Calculated properties

| Compound | Symmetry | Case | Method | Remark | Result |
|---|---|---|---|---|---|
| Ga_i near the a-Al2O3/a-InGaZn4O7 interface | - | 1.0 Å into the amorphous InGaZn4O7 from interface 1, bonded to 5 O at charge +3, bonded to 3 O + 1 Zn at charge +1, Fermi level at the VBM of amorphous InGaZn4O7, against α-Ga | HISS | one site in one model; includes a wider rearrangement of the stack; the defect moves or rebonds away from this site; a hybrid's energy for a metal is a doubtful reference; not checked against measurements | formation energy (charge +3) -9.63 eV; formation energy (charge +2) -5.26 eV; formation energy (charge +1) -2.72 eV |
| bare Ru(0001) | - | band of the C-C stretch of CH3 bonded to C (2 modes per cell) at the reacting site before the step ZnEt* → Zn* + Et* (earlier: ZnEt2 dissociates at its bond to Et), 1.0 nm² cell | rev-vdW-DF2 | such values missed their lab check in r2SCAN+rVV10 | harmonic wavenumber (intensity-weighted mean) 973 cm-1 |
| bare Mo(110) | - | Ti atom (bonded to 4 Br, and to 4 Mo of the surface) of intact adsorbed TiBr4, coverage 0.89 per nm² | PBEsol ΔSCF on r²SCAN+rVV10 geometries | not checked against measurements; partly dissociated, with a bond stretched by over 18%; at best metastable, as a reacted form is lower; less sure for a transition metal in a compound | core-level Ti 2p3/2 binding-energy shift (relative to Ti bonded to 4 Br in gaseous TiBr4, after adding the adsorbate-free surface's work function) -5.06 eV |
| amorphous In-Zn oxide (In:Zn = 2:1) | - | O atom (bonded to 3 In and 1 Zn; 2.61 Å from the defect) at an O vacancy (charge +2; the missing O was bonded to 4 In; nearest metals In at 2.4 Å, In at 2.4 Å, In at 2.7 Å, In at 2.9 Å and Zn at 3.6 Å) | r²SCAN | not checked against measurements; a learned potential made the glass; without the cell's charged background, about 0.2 eV higher per unit of positive charge; with the core hole its sign may differ | initial-state O 1s binding-energy shift (relative to its element's mean in the defect-free film) 0.43 eV; initial-state O 1s binding-energy shift (relative to the same atom without the defect) 0.43 eV |
| monoclinic HfO2 | P21/c | La on Hf's site next to Ta on Hf's site, charge +1, spin 1/2, about C1 symmetry, nucleus: Hf with 7 O at 2.00 to 2.42 Å, 2.09 Å from the atom with the most spin | HSE | - | net spin on the atom (in its Voronoi cell) -0.014 electrons; net s spin on the atom (in its PAW sphere) -0.001 electrons; net d spin on the atom (in its PAW sphere) -0.014 electrons |
| CoSi2 thermal ALD with alternating CoH(PF3)4 and SiH2I2 pulses, CoH(PF3)4 first, on Si-terminated CoSi2(111) | - | doses: 10 Pa for 2 s then 100 Pa for 10 s, with 5 s purges | a mean-field microkinetic model on optB88-vdW//rev-vdW-DF2 (worse than guessing on published processes) | this model missed its lab check; growth from the precursor alone may be false; unlimited, CVD-like growth from an endless supply of gas; the precursor alone deposits more if its residues can form a compound | net Co growth per cycle (400 °C) 1.2 atoms/nm²; net Si growth per cycle (400 °C) 2.4 atoms/nm² |
| amorphous In-Ga oxide (In:Ga = 1:5) | - | O atom (neighbours Ga at 1.84 Å (which has 4 O), Ga at 1.88 Å (5 O), In at 2.09 Å (4 O); 2.92 Å from the defect) at an O vacancy with one H 3.9 Å away (charge 0; as H on metal; the missing O was bonded to 1 In and 2 Ga; the metals nearest to the vacant site are Ga at 1.8 Å, In at 1.8 Å, Ga at 2.3 Å, In at 3.3 Å and Ga at 3.5 Å) | r²SCAN | a learned potential made the glass; this form is never the stable one in HSE06 | net s spin on the atom (in its PAW sphere) 0.006 electrons; net p spin on the atom (in its PAW sphere) 0.059 electrons |
| ordered Hf0.5Zr0.5O2 | Pc | complex formed by an interstitial H atom and a substitutional Y impurity at the Zr site, net spin 1 μB at charge -1 and 0 μB at charge -2, in a metastable form at charge -2 | DD-r²SCAN | one charge is never the lowest (negative U) | transition level above valence band (-1/-2) 3.26 eV; transition level below conduction band (-1/-2) 3.07 eV |
| romarchite (tin monoxide) | - | substitutional P impurity at the O site | DD-RSH-CAM + a hydrogenic model with r²SCAN's band mass | an unsure finite-size correction; the host's gap may be too wide; this method missed its lab check | transition level below conduction band (0/-1) 0.45 eV |
| ordered In0.25Al0.75P | P-43m | substitutional Y impurity at the In site, an ordered alloy | r²SCAN | - | distance from the Y atom to its nearest neighbour, P (charge 0) 2.67 Å; displacement of the Y atom from the lattice site (charge 0) 0.02 Å |
| Ga7AlAs8 | F-43m | In on Ga's site, an ordered alloy, on the 24g site with 4 As neighbours at a mean 2.46 Å, with the pure elements as reservoirs | r²SCAN with HSE06 band edges | not checked against measurements | formation energy with Fermi level in mid gap 0.30 eV; most stable charge with Fermi level in mid gap 0.00 e |
| Sc in place of one Co atom 3.0 Å below the Co/Si-terminated CoSi(100) surface | - | - | BEEF-vdW on rescaled rev-vdW-DF2 geometries | the same calculation in rev-vdW-DF2 missed its lab check on pure metals; the clean slab may be magnetic | substitution energy (Sc taken from solid Sc, Co returned to ferromagnetic solid Co) 1.32 eV |